Al4TaTi3 (space group C2/m) by HISS => calculated bandgap 0.00 eV
LaO4Sr3 (space group C2/m) by SOGGA => density of states within about 0.4 eV of the Fermi energy 0.209 states/eV per atom